According to r2SCAN + one-dimensional multiphonon theory with HSE06 coupling, interstitial Cu in monoclinic HfO2 [P21/c] (net spin 0 μB at charge +1 and 1 μB at charge 0) (remark: one charge is never the lowest (negative U); from an extrapolated curve; near or past the s-wave limit, so it only shows fast capture; such values missed their lab check badly, and real capture can be far faster) has a direct multiphonon capture cross-section at 300 K (electron capture at charge +1) of 3.6e-14 cm².